- β-GaSe in P63/mmc, sheet, 4 layers: MS2 electron affinity χ 3.84 eV; vs experiment: GaSe (phase not stated): electron affinity = 3.35 eV
- GaAl4Sb5 in Imm2, (100) surface, 4.4 Å film: DFT (PBEsol) electron affinity χ 3.79 eV
- wurtzite BeO in #186, (10-10) surface plane, 11.7 Å thick film: DFT (PBEsol) electron affinity χ 1.33 eV; vs experiment: BeO (P63mc): electron affinity = 1.5 eV
- SnSSe in #164, two-dimensional structure, 2L: PBE+D3(BJ)+SOC electron affinity χ 5.12 eV
- HfO₂ in #137, (100) surface plane, 3.6 Å thick film: DFT (PBE) electron affinity χ 2.14 eV; vs experiment: HfO2 (phase not stated): electron affinity = 2.5 eV
- SnSi₃ in #160, (11-20) surface plane, 6.1 Å thick hydrogen-passivated film: r2SCAN meta-GGA electron affinity χ 3.28 eV
- SnSiGe₂ in #186, (10-10) surface plane, 7.1 Å thick hydrogen-passivated film: DFT (PBEsol) electron affinity χ 3.81 eV
- B1 PbSe, (001) surface plane, 9.3 Å thick film: WC electron affinity χ 3.74 eV; vs experiment: PbSe (Fm-3m): electron affinity = 4.2 eV
- GaAs, (110) film, about 8 Å thick: MS2 electron affinity χ 4.03 eV
- 3R-MoSSe in R3m, sheet, 2 layers: DFT-LDA (remark: doubtful) electron affinity χ 5.12 eV
- Hf₂SSe₂Te in #6, two-dimensional structure, 2L: DFT-LDA electron affinity χ 5.15 eV
- HgSbSeS₂, two-dimensional structure: PBEsol+D3 electron affinity χ 4.67 eV
- M'-YTaO4 in P2/c, (010) surface, 16.6 Å film: DFT (PBE) electron affinity χ 3.39 eV
- GeSe, sheet, under +0.75% of biaxial strain in its plane: DFT-LDA electron affinity χ 4.57 eV
- Ti₂N₂O in #9, (010) surface plane, 10.2 Å thick film: r2SCAN meta-GGA electron affinity χ 4.57 eV
- Al₂Se₃ in #9, (010) surface plane, 6.7 Å thick film: PBEsol+D3 electron affinity χ 3.84 eV
- zinc-blende GaN, (110) surface plane, 9.5 Å thick film: DFT (PBEsol) electron affinity χ 4.24 eV; vs experiment: GaN (P63mc): electron affinity = 4.07 eV
- InGaPAs in #8, (010) surface plane, 8.1 Å thick film: DFT (PBE) electron affinity χ 3.84 eV
- P, substitutional antimony in a sheet, dopant: Sb, 3.12%: r2SCAN meta-GGA (remark: doubtful) electron affinity χ 4.34 eV
- c-BP, (110) surface plane, 11.3 Å thick film: DFT (PBEsol) electron affinity χ 5.41 eV
- H₂CdO₂, two-dimensional structure: DFT-LDA electron affinity χ 2.41 eV
- AlBN2 in Cm, (010) surface, 4.0 Å film: DFT (PBEsol) electron affinity χ 3.77 eV
- CoPAs₂Cl₂ in #5, two-dimensional structure, 2L: rev-vdW-DF2 electron affinity χ 4.98 eV
- ScGe₂SbSe₅, two-dimensional structure: DFT (PBE) (remark: doubtful) electron affinity χ 5.41 eV